Computed values

P6222 NbSi2(10-10) on F-43m CdTe(110) / r²SCAN+rVV10 (remark: this method failed a lab check: work of separation) / interfacial work of separation: 1.36 J/m²
Fm-3m Rh(111) on a P6/mmm TiB2(0001) substrate / r²SCAN+rVV10 / interfacial work of separation: 6.27 J/m² / shortest distance across the interface: 2.36 angstrom / ΔΦ (film relative to the substrate): 0.40 eV
C2/m AlNbO4(001) on a P42/nmc ZrO2(101) substrate / r²SCAN+rVV10 / interfacial work of separation: 1.75 J/m² / shortest distance across the interface: 2.02 angstrom / interface dipole (ID): 0.34 eV
P6/mmm YCu5(10-10) on an Im-3m Cr(100) substrate / r²SCAN+rVV10 / interfacial work of separation: 2.79 J/m² / shortest distance across the interface: 2.40 angstrom / ΔΦ (film relative to the substrate): 0.54 eV
F-43m AlAs(110) on a Cm ScAl3N4(010) [wurtzite (11-20)] substrate / r²SCAN+rVV10 / interfacial work of separation: 1.34 J/m² / shortest distance across the interface: 1.86 angstrom / interface dipole (ID): 1.40 eV
R-3m CaCN2(01-12) on a Fm-3m GeTe(110) substrate / r²SCAN+rVV10 / interfacial work of separation: 0.35 J/m² / shortest distance across the interface: 2.17 angstrom / interface dipole (ID): -0.79 eV
Fm-3m LiCl(100) on a Fd-3m Ge(100) substrate / r²SCAN+rVV10 / interfacial work of separation: 0.23 J/m² / shortest distance across the interface: 2.85 angstrom / interface dipole (ID): -0.25 eV
I4/mmm ZrAl3(101) on a R-3m RbErS2(10-14) substrate / r²SCAN+rVV10 (remark: this method failed a lab check: work of separation) / interfacial work of separation: 1.02 J/m²
Pm-3m YAg(111) on a P-3m1 Sb2Te(0001) substrate / r²SCAN+rVV10 / interfacial work of separation: 2.70 J/m² / shortest distance across the interface: 2.96 angstrom / ΔΦ (film relative to the substrate): -1.82 eV
Fm-3m TaC(100) on an I4/mmm WSi2(001) substrate / r²SCAN+rVV10 / interfacial work of separation: 3.81 J/m² / shortest distance across the interface: 1.87 angstrom / ΔΦ (film relative to the substrate): -0.90 eV
Pm-3m LaPb3(111) on a P63mc InN(0001)A substrate / r²SCAN+rVV10 (remark: this method failed a lab check: work of separation) / interfacial work of separation: 2.72 J/m²
F-43m YPtSb(110) on a P-4m2 CdZnTe2(100) [zincblende (110)] substrate / r²SCAN+rVV10 / interfacial work of separation: 1.35 J/m² / shortest distance across the interface: 2.80 angstrom / interface dipole (ID): -0.07 eV
Ta(110)/MgTiO3(0001) stack / r²SCAN+rVV10 (remark: this method failed a lab check: a work of adhesion's change between two substrates) / interfacial work of separation: 1.93 J/m² / work of adhesion (capped at twice the metal surface energy): 1.93 J/m² / Young's contact angle: 109 deg
P6/mmm AlB2(10-11) on Pm-3m RuAl(110) / r²SCAN+rVV10 / interfacial work of separation: 3.99 J/m² / shortest distance across the interface: 2.15 angstrom / ΔΦ (film relative to the substrate): -0.28 eV
P31c Si3N4(10-10) on Ia-3 Gd2O3(110) / r²SCAN+rVV10 / interfacial work of separation: 2.80 J/m² / shortest distance across the interface: 1.62 angstrom / interface dipole (ID): 2.34 eV
P63/mmc Ho(10-11) on a F-43m ScAuSn(110) substrate / r²SCAN+rVV10 (remark: this method failed a lab check: work of separation) / interfacial work of separation: 2.58 J/m²
P-4m2 AlGaAs2(100) [zincblende (110)] on a P-1 Nb2Se9(010) substrate / r²SCAN+rVV10 / interfacial work of separation: 0.68 J/m² / shortest distance across the interface: 2.41 angstrom / interface dipole (ID): -0.11 eV
Cmcm ZrSi2(010) on an Amm2 BaTiO3(100) substrate / r²SCAN+rVV10 (remark: this method failed a lab check: work of separation) / interfacial work of separation: 2.34 J/m²
Pm-3m PrMg(110) on an I4/mmm TaNi2(110) substrate / r²SCAN+rVV10 / interfacial work of separation: 2.85 J/m² / shortest distance across the interface: 2.55 angstrom / ΔΦ (film relative to the substrate): -1.38 eV
P63/mmc InGaO3(11-20) on a P-4m2 InGaP2(100) [zincblende (110)] substrate / r²SCAN+rVV10 / interfacial work of separation: 1.15 J/m² / shortest distance across the interface: 2.05 angstrom / interface dipole (ID): -0.80 eV
I4/mmm WSi2(001) on an I4/mmm Na4OI2(001) substrate / r²SCAN+rVV10 (remark: this method failed a lab check: work of separation) / interfacial work of separation: 0.47 J/m²
P42/mnm GeO2(100) on Ama2 Sr2GeSe4(010) / r²SCAN+rVV10 / interfacial work of separation: 0.58 J/m² / shortest distance across the interface: 2.37 angstrom / interface dipole (ID): 1.92 eV
R-3m Bi2Se3(0001) on P4/nmm SrHBr(001) / r²SCAN+rVV10 / interfacial work of separation: 0.18 J/m² / shortest distance across the interface: 3.51 angstrom / interface dipole (ID): -0.10 eV
Pnma Ru2Si(010) on a Fd-3m MgSc2S4(110) substrate / r²SCAN+rVV10 (remark: this method failed a lab check: work of separation) / interfacial work of separation: 1.63 J/m²
P21/c Ba3As14(010) on a Pnma SrY2O4(001) substrate / r²SCAN+rVV10 / interfacial work of separation: 0.86 J/m² / shortest distance across the interface: 2.56 angstrom / interface dipole (ID): 1.40 eV
I-42d CuAlSe2(101) on a Pbcm CaNb2O4(100) substrate / r²SCAN+rVV10 / interfacial work of separation: 0.98 J/m² / shortest distance across the interface: 2.61 angstrom / interface dipole (ID): 0.94 eV
P-3m1 Sb2Te(0001) on a P63mc ZnS(0001)A [4H polytype] substrate / r²SCAN+rVV10 (remark: this method failed a lab check: work of separation) / interfacial work of separation: 0.51 J/m²
Fm-3m CaTe(100) on a Fddd Sc2S3(111) substrate / r²SCAN+rVV10 / interfacial work of separation: 0.41 J/m² / shortest distance across the interface: 2.64 angstrom / interface dipole (ID): -0.72 eV
Zn(0001)/layered boron nitride-structured BN(0001) stack / r²SCAN+rVV10 (remark: this method failed its lab check) / interfacial work of separation: 0.41 J/m² / work of adhesion (capped at twice the metal surface energy): 0.41 J/m² / Young's contact angle: 107 deg
P-62m Pd2Si(11-21) on Fd-3m SrPd2(111) / r²SCAN+rVV10 / interfacial work of separation: 2.41 J/m² / shortest distance across the interface: 2.29 angstrom / ΔΦ (film relative to the substrate): 2.19 eV
P63/mmc Hf(0001) on a P4/nmm WO3(001) substrate / r²SCAN+rVV10 (remark: this method failed a lab check: work of separation) / interfacial work of separation: 3.32 J/m²
Cmcm Ca3VN3(100) on a P-31m SrSb2O6(10-12) substrate / r²SCAN+rVV10 / interfacial work of separation: 2.58 J/m² / shortest distance across the interface: 1.83 angstrom / interface dipole (ID): -1.55 eV